First-principles data

With PET-OMAD-S (machine-learned potential), we obtain for Cs2ClBr (space group P4mm) (-0.5% biaxial strain in the (001) plane) an E_strained − E_unstrained of 0.210 meV per atom and an average in-plane stress (tensile positive) of -0.189 GPa.

With PET-OMat-S (machine-learned potential), we obtain for LiCo₃O₆ (space group C2/m, #12) (+2% equibiaxial strain in (001), other strain components zero) an E_strained − E_unstrained of 8.318 meV per atom and an average in-plane stress (tensile positive) of 6.458 GPa.

Calculations on ordered ZnS₀.₅Te₀.₅ (space group P3m1, #156) (-2.25% equibiaxial strain in (112̄0), other strain components zero) with PET-OMat-S (machine-learned potential) yield an E_strained − E_unstrained of 9.704 meV per atom and an average in-plane stress (tensile positive) of -2.942 GPa.

Calculations on Ba₃ZrTi₂O₉ (space group P4mm, #99) ((001) plane strained biaxially by +0.75%) with rigid-ion Morse (force field) (remark: doubtful) yield an E_strained − E_unstrained of 1.375 meV per atom and an average in-plane stress (tensile positive) of 2.133 GPa.

With PET-OMat-S (machine-learned potential), we obtain for Mn₂Ni₄InGa (space group R3̄m, #166) (uniaxial strain ε = -2.4% along [11̄00]) an E_strained − E_unstrained of 1.021 meV per atom and an axial stress under uniaxial loading (tensile positive) of -1.607 GPa.

Calculations on Pb₃Ti₂SnO₉ (space group Pm, #6) (+1.6% strain along the [010] axis, no transverse cell relaxation) with MACE-MPA-0 (machine-learned potential) yield an E_strained − E_unstrained of 1.877 meV per atom and an axial stress under uniaxial loading (tensile positive) of 2.513 GPa.

Calculations on Sc₂GaAlO₆ (space group Cm, #8) (uniaxial strain ε = -0.5% along [100]) with PBEsol yield an E_strained − E_unstrained of 0.147 meV per atom and an axial stress under uniaxial loading (tensile positive) of -0.473 GPa.

Calculations on InGa4AlN6 (space group Cm) (+2% uniaxial strain along [100], other dimensions held) with LDA yield an E_strained − E_unstrained of 4.630 meV per atom and an axial stress under uniaxial loading (tensile positive) of 6.572 GPa.